We ran PBE+D3(BJ) on VSe₂ (P-3m1, #164) and found that its volume is 19 Å3/atom. When YInSi₂O₇ (C2, #5) is calculated with SevenNet-l3i5 (machine-learned potential), the volume is 13 Å3/atom. We ran PET-MAD-S 1.6 (machine-learned potential) on In₅GaN₆ (P31m, #157) and found that its volume is 15 Å3/atom. When LiAgS (P42/mmc) is calculated with PBEsol+D3, the volume is 17 Å3/atom.